DFT results

## manganese atom replacing molybdenum in a free-standing 2H-MoSe2 monolayer
rev-vdW-DF2 results
stable charge state at midgap Fermi level: 0.00 e